DD-r²SCAN gives O-site C in baddeleyite (ZrO2) (on the O site with 3 Zr neighbours at a mean 2.09 Å, net spin 2 μB at charge +2 and 1 μB at charge +1, in a metastable form at charge +2) (remark: one charge is never the lowest (negative U); such values missed their lab check) an E_em for electron capture at q = +2 (vertical, if radiative) of 1.85 eV and an E_abs for electron photoemission to the conduction band from q = +1 (vertical) of 3.86 eV.
HSE06 gives N on O's site with added H near the interface of amorphous Al2O3 on bixbyite In2O3(001) (7.2 Å into the bixbyite In2O3 from interface 1) (remark: one site in one model; a metastable level; the passivant doesn't stay bonded at the defect; a nearby site is lower; a lower state of another sort isn't counted; includes a wider rearrangement of the stack; an unsure charge correction; its depth differs with its charge; this method missed its lab check) a +5/+4 ionization level above the VBM of bixbyite In2O3 of 1.83 eV.
optB88-vdW//rev-vdW-DF2 predicts that CHCHCCHCHC* dissociation into CHCHCCH* and CHC* on Rh(100) (remark: not checked against measurements) has a reaction energy for separately adsorbed reactants and products of -0.12 eV.
RPBE ΔSCF on r²SCAN+rVV10 geometries predicts that a C atom (bonded to O and Co; one of 2 alike) of intact adsorbed dicobalt hexacarbonyl tert-butylacetylene on bare Ru(0001) (coverage 0.63 per nm²) (remark: not checked against measurements; partly dissociated, with a bond stretched by over 18%) has a core-level C 1s binding-energy shift (relative to C bonded to O and Co in gaseous CCTBA, a mean over 6 such atoms, after adding the adsorbate-free surface's work function) of -2.33 eV.
PBEsol gives the band of the Ge-S stretch of S bonded to Ge and Hf (mixed with the Hf-S stretch of S bonded to Ge and Hf; one mode per cell) at the reacting site after the step S-H* + Hf(NMe2)4 → S-Hf(NMe2)3* + HNMe2 on SH/H-terminated Ge(100)-(2×1) (one of each per dimer, all SH on the same side of the dimer row) (1.3 nm² cell) (remark: not checked against measurements; the product may have lower forms) an I_IR per cell (E ⊥ surface) of 36 km/mol.
r²SCAN with a full core hole predicts that an O atom (neighbours Ga at 1.85 Å (which has 4 O), Zn at 1.99 Å (4 O), In at 2.07 Å (4 O); 2.1 Å from the defect) at an O vacancy (charge +2; the missing O was bonded to 2 In and 1 Zn; nearest metals In at 2.5 Å, In at 2.5 Å, Zn at 2.6 Å, Ga at 2.7 Å and Ga at 3.4 Å) in amorphous In-Ga-Zn oxide (In:Ga:Zn = 2:1:1) (1 eV broadening, energy scale calibrated to ZnO's measured peak) (remark: not checked against measurements; a learned potential made the glass) has an oxygen K-edge photoabsorption cross section at peak 1 of 3 of 1.22 Mb, a σ_peak (O K-edge, 2nd of 3 peaks) of 0.51 Mb and an O K-edge XAS peak height (absolute cross section, 3rd of 3 peaks) of 0.53 Mb.
r2SCAN predicts that Zn-site-doped ZnTe (F-43m) with 5.6×10²⁰ Al atoms per cm³ (3.12% of that sublattice) (periodic array of neutral dopants, at the undoped r2SCAN+rVV10 lattice, no spin-orbit coupling) (remark: the same calculation in HSE06 missed its lab check; the sampled k-points may miss some valleys) has an increase in the optical gap ΔE_g,opt (undoped host, equal electron density in jellium) of 0.623 eV, an electron optical effective mass (undoped host, same electron concentration, jellium background) of 0.251 m_0 and an unscreened plasma frequency of the undoped host with the same number of electrons in a jellium background of 1.75 eV.
RPBE//rev-vdW-DF2 predicts that the reaction Ir(EtCp)(CO)2* + O* → Ir(cyclo[C(CHCH3)CHCHCHCH])(CO)2* + OH* on Ir(111) precovered with 7.4 O per nm² (1.61 nm² cell) (remark: the clean surface's cell may differ in width) has a ΔE_a,app (covered − clean), with gas-phase reference states of 2.83 eV.
r²SCAN-D4/SMD//B3LYP-D4 predicts that the aqueous reaction HOCl + SiH(OH)2(SiH3) → HCl + SiH(OH)2(OSiH3) (undissociated molecules at 1 mol/L in pure water, no explicit solvent) (remark: checked against only a few measurements) has a free energy of reaction ΔG_r (T = 25 °C) of -457.6 kJ/mol.
HSE06 gives N-site Si in YAl3N4 (Cm) (an ordered alloy, on the 2a site with 4 Al neighbours at a mean 2.02 Å) (remark: this charge state isn't settled) a r_min(Si–N), charge state q = +3 of 1.76 Å and an off-center displacement of Si (charge state +3) of 2.00 Å.
r²SCAN+rVV10 gives a β-Si3N4(10-10) slab, initially clean, following replacement of nitrogen by bromine (3.0 N nm⁻², 3 Br for each) (1.32 nm² cell) (remark: a rebuilt layer, which a real surface needn't reach; this coverage is unstable against its neighbours, or a lower structure was missed) an average Bader charge before modification on lifted surface Si bonded to 1 added Br of 3.16 e, a final mean Bader charge on lifted surface Si with 1 bonds to added Br of 3.08 e, a d_avg of uncleaved silicon–nitrogen back bonds before the surface is modified (surface Si subsequently raised and coordinated by 1 added Br) of 1.672 Å and an average length of the intact Si–N back bonds after surface modification (lifted surface Si bonded to 1 added Br) of 1.753 Å.
HSE06 predicts that oxygen interstitial near the interface between monoclinic HfO2(001) and amorphous SiO2 (2.3 Å into the monoclinic HfO2 from interface 2, bonded to 3 Hf at charge 0, bonded to 3 Hf at charge -2) (remark: one site in one model; a metastable level; the defect moves or rebonds away from this site; its depth differs with its charge; this method missed its lab check; includes rebonding) has an ε_opt(-1→-2) above the m-HfO2 VBM of 3.85 eV, a reorganisation energy released in charge state -2 after vertical charge transition from -1 of 1.87 eV, an ε_opt(-2→-1) above the m-HfO2 VBM of 0.28 eV, a reorganisation energy released in charge state -1 after vertical charge transition from -2 of 1.70 eV and a ΔQ (-1/-2) of 9.8 amu^½ Å.
r²SCAN+rVV10 gives wurtzite GaN alloyed with Sr and Zr at 12.5% and 12.5% of the cation sites, respectively (stress-free, one quasi-random Ga36Sr6Zr6N48 cell, uniform polarization reversal through the layered hexagonal structure) a volume per cation at the transition state of 25.05 Å³, a (c/a)_TS of 1.375 and a calculated bandgap energy (at the transition state) of 1.27 eV.
ωB97M-V/SMD//B3LYP-D4 with no outer waters predicts that the neutral complex [Mo(C6H4O2)(OH)2(H2O)2] in water (distorted octahedral, triplet, ligand bound by 2 phenolic O; ligand, in any protonation state: catecholate) has a lowest Wiberg bond order from Mo to the ligand's phenolic O of 0.60, a highest Wiberg bond order from Mo to the ligand's phenolic O of 0.64, a smallest Wiberg bond order among the Mo–OH bonds of 0.76, a max. WBI(Mo–OH) of 0.85, a min. Mo–O(aqua) Wiberg bond order (WBO) of 0.23 and a maximum Mo–OH₂ Wiberg bond index of 0.28.
RPBE on r²SCAN geometries gives Cr migration by the vacancy mechanism in Mo3Si (Pm-3n) (on Mo's site, paired with a vacancy of Mo) (remark: not checked against measurements; activation energies built on it missed their lab check) a 3D migration barrier of 2.43 eV and an energy of the highest solute–vacancy exchange transition state above the lowest-energy solute–vacancy pair of 2.43 eV.
r²SCAN with HSE06 band edges predicts that Zn-site Li in zinc blende ZnS (in the growth that favours it most, with chemical potentials relative to the elements of -2.27 eV for Li and -1.97 eV for Zn) (remark: not checked against measurements) has an E_f(q = +1, E_F = E_VBM) of 1.35 eV, an E_f(q = 0, E_F = E_VBM) of 1.34 eV, an E_f(q = -1, E_F = E_VBM) of 1.55 eV and a formation energy for E_F in the middle of the band gap of -0.14 eV.